Computed values

## Cs2S (Fm-3m)
HSE06+D3 results
theoretical band gap: 3.0 eV

## Nb2PbO6 (No. 60)
DFT-HSE06 results
theoretical band gap: 4.2 eV